ωB97M-V//r²SCAN+rVV10 run on LaCl3(10-10) surface, reaction La* + 3 Cl* + 2 CF3COOH(g) → La vacancy + LaCl(CF3COO)2(g) + 2 HCl(g) at a top La atom (originally bonded to 8 Cl), 1.96 nm² cell (remark: r2SCAN+rVV10 missed its lab check on which materials etch) finished: overall reaction energy per atom removed = 4.94 eV
ωB97M-V//r²SCAN+rVV10 run on BaF2(111) surface, reaction Ba* + 2 F* + 2 C2H6(g) → Ba vacancy + Ba(C2H5)2(g) + 2 HF(g) at a top Ba atom (originally bonded to 7 F), 1.48 nm² cell (remark: r2SCAN+rVV10 missed its lab check on which materials etch) finished: overall reaction energy per atom removed = 12.03 eV
RPBE//r²SCAN+rVV10 run on bare CuO(111), reaction Cu* + 2 HCl(g) + 2 PMe3(g) → Cu vacancy holding 2 H + CuCl2(PMe3)2(g) at a top Cu atom (originally bonded to 3 O), 1.39 nm² cell (remark: not checked against measurements; another spin state is close in energy; its electronic state is in doubt; r2SCAN+rVV10 distorts this crystal's cell) finished: overall reaction energy per atom removed = -2.57 eV
RPBE//r²SCAN+rVV10 run on (100) surface of β-ZrF4, reaction Zr* + 4 F* + CH3COOH(g) → Zr vacancy + ZrF3(CH3COO)(g) + HF(g) at a top Zr atom (originally bonded to 6 F), 1.54 nm² cell (remark: r2SCAN+rVV10 missed its lab check on which materials etch) finished: overall reaction energy per atom removed = 0.98 eV
r²SCAN+rVV10 run on bulk MnCl2 (space group R-3m), etch reaction MnCl2(s) + H2O(g) → MnCl(OH)(g) + HCl(g) finished: overall reaction energy per atom removed = 3.16 eV
ωB97M-V//r²SCAN+rVV10 run on MgCl2(10-14) surface, reaction Mg* + 2 Cl* + CH3SH(g) → Mg vacancy + MgCl(SCH3)(g) + HCl(g) at a top Mg atom (originally bonded to 5 Cl), 1.56 nm² cell (remark: r2SCAN+rVV10 missed its lab check on which materials etch) finished: overall reaction energy per atom removed = 4.29 eV
r²SCAN+rVV10 run on FeCl2(10-14) surface, reaction Fe* + 2 Cl* + Hhfac(g) → Fe vacancy + FeCl(hfac)(g) + HCl(g) at a top Fe atom (originally bonded to 5 Cl), 1.50 nm² cell (remark: this method missed its lab check on which materials etch; includes a rearrangement of the surface; the vacancy's form may be peculiar to r2SCAN+rVV10) finished: overall reaction energy per atom removed = 1.97 eV
HSE06-D3(BJ)//r²SCAN+rVV10 run on (111) surface of β-PbF2, reaction Pb* + 2 F* + 2 H2(g) → Pb vacancy + PbH2(g) + 2 HF(g) at a top Pb atom (originally bonded to 7 F), 1.35 nm² cell (remark: r2SCAN+rVV10 missed its lab check on which materials etch; may include a rearrangement of the surface; the vacancy's form may be peculiar to r2SCAN+rVV10) finished: overall reaction energy per atom removed = 4.98 eV
r²SCAN+rVV10 run on rutile SnO2(110) fluorinated to a coverage of 9.3 F atoms/nm², reaction Sn* + 4 F* + 2 NMe3(g) → Sn vacancy + SnF4(NMe3)2(g) at a top Sn atom (originally bonded to 5 O and 1 F), 1.29 nm² cell (remark: not checked against measurements; sensitive to the slab's thickness) finished: overall reaction energy per atom removed = 2.89 eV
r²SCAN+rVV10 run on CaF2(111) surface, reaction Ca* + 2 F* + SiI4(g) → Ca vacancy + CaFI(g) + SiFI3(g) at a top Ca atom (originally bonded to 7 F), 1.52 nm² cell (remark: this method missed its lab check on which materials etch) finished: overall reaction energy per atom removed = 5.60 eV
rev-vdW-DF2//r²SCAN+rVV10 run on NiO(s) (space group Fm-3m), etch reaction NiO(s) + 2 HCl(g) + 2 CO(g) → NiCl2(CO)2(g) + H2O(g) (remark: only r2SCAN+rVV10 has a lab check's verdict) finished: overall reaction energy per atom removed = -1.79 eV
ωB97M-V//r²SCAN+rVV10 run on SrF2(s) (space group Fm-3m), etch reaction SrF2(s) + CO(g) → SrF2(CO)(g) (remark: only r2SCAN+rVV10 has a lab check's verdict) finished: overall reaction energy per atom removed = 4.36 eV
r²SCAN+rVV10 run on bulk ScF3 (space group Pm-3m), etch reaction ScF3(s) + 3 Hdmae(g) → Sc(dmae)3(g) + 3 HF(g) (dmae = 2-dimethylaminoethoxide) finished: overall reaction energy per atom removed = 3.63 eV
rev-vdW-DF2//r²SCAN+rVV10 run on FeF3(s) (space group R-3c), etch reaction FeF3(s) + 2 HCl(g) → FeFCl2(g) + 2 HF(g) (remark: only r2SCAN+rVV10 has a lab check's verdict) finished: overall reaction energy per atom removed = 1.56 eV
r²SCAN+rVV10 run on m-ZrO2(-111) fluorinated to 18.0 F per nm², reaction Zr* + 4 F* + 2 Hacac(g) → Zr vacancy + ZrF2(acac)2(g) + 2 HF(g) at a top Zr atom (originally bonded to 6 F; already out on the surface, 6.4 Å from its lattice site), in a rebuilt form of the surface, 1.33 nm² cell (remark: this method missed its lab check on which materials etch; the last uptake includes an O atom's return to its site; the surface has many rebuilt forms, and lower ones may exist; the surface is metastable, as it has a lower form) finished: overall reaction energy per atom removed = 2.10 eV
ωB97M-V//r²SCAN+rVV10 run on 6-coordinate surface site on α-AlF3(01-12), reaction Al* + 3 F* + SiI4(g) → Al vacancy + AlF2I(g) + SiFI3(g) at a top Al atom (originally bonded to 6 F), 1.92 nm² cell (remark: r2SCAN+rVV10 missed its lab check on which materials etch) finished: overall reaction energy per atom removed = 5.27 eV
rev-vdW-DF2//r²SCAN+rVV10 run on NiCl2(10-14) carrying one additional NiCl2 formula unit, reaction Ni* + 2 Cl* + 2 H2(g) → NiH2(g) + 2 HCl(g) at the added Ni atom (originally bonded to 4 Cl), 1.44 nm² cell (remark: r2SCAN+rVV10 missed its lab check on which materials etch; another spin state is close in energy) finished: overall reaction energy per atom removed = 4.09 eV
RPBE//r²SCAN+rVV10 run on bulk AgCl (space group Fm-3m), etch reaction AgCl(s) + HCOOH(g) → Ag(HCOO)(g) + HCl(g) (remark: only r2SCAN+rVV10 has a lab check's verdict) finished: overall reaction energy per atom removed = 1.66 eV
RPBE//r²SCAN+rVV10 run on GaF3(s) (space group R-3c), etch reaction GaF3(s) + Htfac(g) → GaF2(tfac)(g) + HF(g) (tfac = trifluoroacetylacetonate) (remark: only r2SCAN+rVV10 has a lab check's verdict) finished: overall reaction energy per atom removed = 0.57 eV
HSE06-D3(BJ)//r²SCAN+rVV10 run on CuCl2(s) (space group C2/m), etch reaction CuCl2(s) + 2 HNMe2(g) → Cu(NMe2)2(g) + 2 HCl(g) (remark: only r2SCAN+rVV10 has a lab check's verdict) finished: overall reaction energy per atom removed = 3.39 eV
HSE06-D3(BJ)//r²SCAN+rVV10 run on fluorinated anatase TiO2(101), with 10.3 F per nm², reaction Ti* + 4 F* + 4 SiH4(g) → Ti vacancy + TiH4(g) + 4 SiH3F(g) at a top Ti atom (originally bonded to 4 O and 2 F), 1.16 nm² cell (remark: r2SCAN+rVV10 missed its lab check on which materials etch) finished: overall reaction energy per atom removed = 8.08 eV
r²SCAN+rVV10 run on bulk La2O3 (space group P-3m1), etch reaction 1/2 La2O3(s) + 3 HCl(g) + NH3(g) → LaCl3(NH3)(g) + 1.5 H2O(g) (remark: the last uptake includes an O atom's return to its site) finished: overall reaction energy per atom removed = -0.75 eV
HSE06-D3(BJ)//r²SCAN+rVV10 run on MgO(s) (space group Fm-3m), etch reaction MgO(s) + 2 HCl(g) + 2 CH3CN(g) → MgCl2(CH3CN)2(g) + H2O(g) (remark: only r2SCAN+rVV10 has a lab check's verdict) finished: overall reaction energy per atom removed = -0.27 eV
HSE06-D3(BJ)//r²SCAN+rVV10 run on ZnF2(110) carrying one additional ZnF2 formula unit, reaction Zn* + 2 F* + 2 PMe3(g) → ZnF2(PMe3)2(g) at the added Zn atom (originally bonded to 5 F), 1.65 nm² cell (remark: not checked against measurements) finished: overall reaction energy per atom removed = 0.20 eV
r²SCAN+rVV10 run on bulk ZrF4 (space group C2/c), etch reaction ZrF4(s) + 3 HNMe2(g) → ZrF(NMe2)3(g) + 3 HF(g) finished: overall reaction energy per atom removed = 6.14 eV
HSE06-D3(BJ)//r²SCAN+rVV10 run on Al2O3(s) (space group R-3c), etch reaction 1/2 Al2O3(s) + 3 HCl(g) + THF(g) → AlCl3(THF)(g) + 1.5 H2O(g) (remark: only r2SCAN+rVV10 has a lab check's verdict) finished: overall reaction energy per atom removed = -0.03 eV
r²SCAN+rVV10 run on MgF2(s) (space group P42/mnm), etch reaction MgF2(s) + C2H6(g) → MgF(C2H5)(g) + HF(g) finished: overall reaction energy per atom removed = 6.60 eV
rev-vdW-DF2//r²SCAN+rVV10 run on CdF2(111) surface, reaction Cd* + 2 F* + 2 HCOOH(g) → Cd vacancy + Cd(HCOO)2(g) + 2 HF(g) at a top Cd atom (originally bonded to 7 F), 1.50 nm² cell (remark: r2SCAN+rVV10 missed its lab check on which materials etch) finished: overall reaction energy per atom removed = 3.10 eV
rev-vdW-DF2//r²SCAN+rVV10 run on chlorinated (-111)-oriented slab of monoclinic HfO2 with 9.2 × 10¹⁴ chlorine atoms per cm², reaction Hf* + 4 Cl* + 3 iPrOH(g) → Hf vacancy + HfCl(OiPr)3(g) + 3 HCl(g) at a top Hf atom (originally bonded to 4 O and 3 Cl), 1.31 nm² cell (remark: r2SCAN+rVV10 missed its lab check on which materials etch; includes the strain of a crowded layer; may include a rearrangement of the surface) finished: overall reaction energy per atom removed = 1.19 eV
RPBE//r²SCAN+rVV10 run on α-PdCl2(110), reaction Pd* + 2 Cl* + 2 N2H4(g) → Pd vacancy + PdCl2(N2H4)2(g) at a top Pd atom (originally bonded to 4 Cl), 1.55 nm² cell (remark: not checked against measurements) finished: overall reaction energy per atom removed = -0.75 eV
HSE06-D3(BJ)//r²SCAN+rVV10 run on LiF(s) (space group Fm-3m), etch reaction LiF(s) + NH3(g) → Li(NH2)(g) + HF(g) (remark: only r2SCAN+rVV10 has a lab check's verdict) finished: overall reaction energy per atom removed = 4.74 eV
ωB97M-V//r²SCAN+rVV10 run on CuBr(110) surface, reaction Cu* + Br* + PMe3(g) → Cu vacancy + CuBr(PMe3)(g) at a top Cu atom (originally bonded to 3 Br), 1.78 nm² cell (remark: not checked against measurements; the whole slab distorted, so it may not be the real surface) finished: overall reaction energy per atom removed = 0.69 eV